First-principles data

With DFT-PBE, we obtain for ordered Mo0.375W0.625N (space group P-3m1, no. 164) (remark: doubtful: the cells may differ in a second way, such as a distortion that only some of them made, so their differences needn't come from the stated change) a volume per atom of 10.2 Å³/atom.

Calculations on Li2MnF6 (space group P-31c) with PBEsol+U yield a magnetic moment of 0.33 μB per atom.

Calculations on alpha-Rh2O3 ((0001) in-plane biaxial strain of +1%) with DFT-PBEsol yield a volume per atom of 10.5 Å³/atom.

With GW (G₀W₀@PBE), we obtain for ordered Mg0.5Zn0.5Se (space group P3m1, no. 156) a calculated band gap of 2.89 eV.